{"formula": "Zr₂Sn₂S₇Se", "sg": "No. 6", "xc": "vdW-DF2", "remark": "doubtful: it includes the strain energy of another functional's geometry", "energy of formation [eV/atom]": -1.0}
{"formula": "CuC₂NH₂Br", "case": "2D sheet", "xc": "HISS", "electron affinity [eV]": 3.3}
{"formula": "AgCuAu₂Sn₂(010)", "sg": "No. 67", "case": "6.6 Å thick layer", "xc": "HSEsol", "remark": "doubtful", "work function [eV]": 4.5}
{"formula": "Ir₂In₃(0001)", "sg": "No. 164", "case": "5.5 Å thick layer", "xc": "r2SCAN+SOC", "surface energy [J/m2]": 1.2}
{"formula": "Pd₁₃Si₂", "sg": "No. 2", "case": "As_Si center, 1 of 4 replaced", "xc": "DFT-r2SCAN", "substitution energy [eV]": 0.9}
{"formula": "monoclinic Cu2SiS3", "sg": "Cc", "case": "(010) surface, 5.5 Å film", "xc": "DFT (LDA)", "remark": "doubtful: it includes the strain energy of another functional's geometry", "surface energy [J/m2]": 0.7}
{"formula": "IrPtSi(110)", "sg": "No. 216", "case": "9.9 Å thick layer", "xc": "vdW-DF", "work function [eV]": 5.0}
{"formula": "NbW₂S₄Te₂", "sg": "No. 8", "case": "2D sheet, 1-layer slab", "xc": "DFT-r2SCAN", "remark": "doubtful: it includes the strain energy of another functional's geometry", "energy of formation [eV/atom]": -0.7}
{"formula": "RuRh₅Pd₂", "sg": "No. 139", "xc": "DFT-PBEsol", "density of states within about 0.4 eV of the Fermi level [states/eV per atom]": 1.278}
{"formula": "IrNiGe₂Si₂", "sg": "No. 166", "case": "Bi_Ge center, 1 of 8 replaced", "xc": "DFT-HSE06", "substitution energy [eV]": 1.6}
{"formula": "PtNiGa", "sg": "No. 12", "xc": "DFT-r2SCAN", "lattice constant a [Å]": 8.229, "lattice constant b [Å]": 3.769, "lattice constant c [Å]": 5.265, "density [g/cm³]": 13.51, "mean distance to the nearest neighbour [Å]": 2.553, "β of the conventional cell [°]": 103.2}
{"formula": "Cs₂SrSnGeSe₄", "sg": "No. 8", "xc": "DFT-r2SCAN", "mean electron mass [m_e]": 0.43}